Calculated properties

We ran PBEsol on HSE06 geometries on Ga on As's site next to N on As's site in zinc-blende GaAs in F-43m (charge -1, spin 1/2, about C1 symmetry, nucleus: As with 4 Ga at 2.45 to 2.50 Å, 4.0 Å from the atom with the most spin) (remark: the isotropic part lacks core polarization; in a test radical the isotropic part was over 25% off the all-electron value) and found that its isotropic part of the ⁷⁵As hyperfine interaction is 47.2 MHz and its ⁷⁵As anisotropic HFCC (A∥ − A_iso)/2 is 18.2 MHz.